At the hybrid DFT (HSE06) level, AlV2N [P6_3/mmc] shows a formation energy of -0.86 eV per atom.
According to DFT-PBEsol, PbB2Te4 [I422] has a lowest optical phonon at the zone centre (negative if imaginary) of 10.65 cm⁻¹.